Calculated properties

At the DFT-PBEsol level, PrFeGe$_2$ (Cmcm, #63) shows a density of 7.948 g/cm³, a mean distance to the nearest neighbour of 2.538 Å, a lattice constant a of 4.067 Å, a lattice constant b of 17.14 Å, a lattice constant c of 4.100 Å and a mean distance from Ge to its 3 nearest neighbours of 2.390 Å.
According to DFT-HSE06, Sr$_2$Sb$_2$O$_4$BrCl (Pm, #6) (m/n superlattice, m = 1, n = 1) has a density of 4.485 g/cm³, a mean distance to the nearest neighbour of 2.290 Å, a lattice constant a of 7.072 Å, a lattice constant b of 4.170 Å, a lattice constant c of 7.730 Å and a β of the conventional cell of 103.7 °.
According to DFT-r2SCAN, B1 CaO has a density of 3.349 g/cm³, a mean distance to the nearest neighbour of 2.405 Å, a lattice constant a of 4.809 Å and a mean distance from Ca to its 6 nearest neighbours of 2.405 Å. Experimentally, it has a density of 3.25 g/cm³ (298 K) and a = 4.81 Å (cubic, powder, 298 K, X-ray diffraction).
According to DFT-HSE06, MgZnC (P4/nmm) (1 + 1 superlattice) has a density of 4.595 g/cm³, a mean distance to the nearest neighbour of 2.283 Å, a lattice constant a of 3.740 Å, a lattice constant c of 5.253 Å, a mean distance from Mg to its 4 nearest neighbours of 2.279 Å and a mean distance from Zn to its 4 nearest neighbours of 2.292 Å.
According to DFT-HSE06, Sn2Sb2O4ICl (Amm2) has a density of 5.695 g/cm³, a mean distance to the nearest neighbour of 2.394 Å, a lattice constant a of 5.448 Å, a lattice constant b of 5.582 Å, a lattice constant c of 13.56 Å and a mean distance from Sn to its 4 nearest neighbours of 2.434 Å.
At the DFT-r2SCAN level, Mo$_2$B$_3$ (Cmcm, #63) shows a density of 7.968 g/cm³, a mean distance to the nearest neighbour of 2.006 Å, a lattice constant a of 3.196 Å, a lattice constant b of 19.09 Å, a lattice constant c of 3.066 Å and a mean distance from Mo to its 7 nearest neighbours of 2.348 Å.
At the DFT-HSE06 level, Rb$_2$InGaAs$_2$H$_2$ (P3m1, #156) (m/n superlattice, m = 3, n = 3) shows a density of 4.215 g/cm³, a mean distance to the nearest neighbour of 2.210 Å, a lattice constant a of 4.223 Å, a lattice constant c of 38.83 Å, a mean distance from Ga to its nearest neighbour of 1.637 Å and a mean distance from In to its nearest neighbour of 1.829 Å.
At the DFT-r2SCAN level, MgHfZrIn (Pmmm, #47) (m/n superlattice, m = 2, n = 2) shows a density of 7.887 g/cm³, a mean distance to the nearest neighbour of 3.079 Å, a lattice constant a of 4.475 Å, a lattice constant b of 6.211 Å, a lattice constant c of 12.39 Å and a mean distance from Zr to its 12 nearest neighbours of 3.130 Å.
At the DFT-r2SCAN level, AgAuIn$_4$ (P$\bar{6}$m2, #187) (m/n superlattice, m = 1, n = 1) shows a density of 9.244 g/cm³, a mean distance to the nearest neighbour of 2.871 Å, a lattice constant a of 3.466 Å, a lattice constant c of 13.20 Å, a mean distance from Ag to its 6 nearest neighbours of 2.903 Å and a mean distance from Au to its 6 nearest neighbours of 2.838 Å.
According to DFT-HSE06, CuAlTe$_2$ (I$\bar{4}$2d, #122) has a density of 5.199 g/cm³, a mean distance to the nearest neighbour of 2.611 Å, a lattice constant a of 6.066 Å, a lattice constant c of 12.00 Å and a mean distance from Al to its 4 nearest neighbours of 2.631 Å. Experimentally, CuAlTe2 (I-42d) has a density of 5.5 g/cm³ (chalcopyrite) and a = 5.96 Å (chalcopyrite, 300 K).
At the DFT-HSE06 level, orthorhombic SSeSr4Te2 (Pmm2, No. 25) shows a density of 4.463 g/cm³, a mean distance to the nearest neighbour of 3.128 Å, a lattice constant a of 4.510 Å, a lattice constant b of 6.473 Å, a lattice constant c of 9.134 Å and a mean distance from Sr to its 6 nearest neighbours of 3.221 Å.
At the DFT-PBEsol level, Fe$_2$CuCo$_2$NiCdGa (Pmm2, #25) (m/n superlattice, m = 1, n = 1) shows a density of 9.162 g/cm³, a mean distance to the nearest neighbour of 2.482 Å, a lattice constant a of 3.796 Å, a lattice constant b of 3.799 Å, a lattice constant c of 6.712 Å and a mean distance from Ga to its 12 nearest neighbours of 2.538 Å.
According to DFT-r2SCAN, LaCePt$_8$ (P4/nmm, #129) (m/n superlattice, m = 2, n = 2) has a density of 16.19 g/cm³, a mean distance to the nearest neighbour of 2.655 Å, a lattice constant a of 6.433 Å, a lattice constant c of 9.119 Å, a mean distance from La to its 8 nearest neighbours of 3.042 Å and a mean distance from Ce to its 8 nearest neighbours of 2.932 Å.
At the DFT-r2SCAN level, LaScAl$_4$ (Pmma, #51) (m/n superlattice, m = 2, n = 2) shows a density of 4.001 g/cm³, a mean distance to the nearest neighbour of 2.871 Å, a lattice constant a of 5.489 Å, a lattice constant b of 5.601 Å, a lattice constant c of 7.878 Å and a mean distance from La to its 16 nearest neighbours of 3.325 Å.
According to DFT-r2SCAN, NbN (P$\bar{6}$2m, #189) has a density of 7.746 g/cm³, a mean distance to the nearest neighbour of 2.084 Å, a lattice constant a of 5.225 Å, a lattice constant c of 2.908 Å and a mean distance from Nb to its 3 nearest neighbours of 2.128 Å. As measured, NbN (NaCl type, Fm-3m) has a density of 8.4 g/cm³.
At the DFT-r2SCAN level, NiRuAl$_3$ (Cmme, #67) (m/n superlattice, m = 2, n = 2) shows a density of 6.116 g/cm³, a mean distance to the nearest neighbour of 2.475 Å, a lattice constant a of 4.266 Å, a lattice constant b of 14.34 Å, a lattice constant c of 8.544 Å and a mean distance from Ru to its 14 nearest neighbours of 2.744 Å.